Computed values

According to LDA, K2PtC2 (P-3m1) (remark: doubtful: it includes the strain energy of another functional's geometry) has an energy of formation of 0.0 eV per atom.